Simulation summary

Within r2SCAN, CdTe (F-43m) (in uniaxial strain normal to (111), lateral lattice held) is found to have a distance between the Cd-Te neighbours that the load stretches most (at 13.5% tensile strain) of 3.186 Å, a distance between the Cd-Te neighbours that the load stretches most (at 15% tensile strain) of 3.270 Å and a distance between the Cd-Te neighbours that the load stretches most (at 18% tensile strain) of 3.477 Å.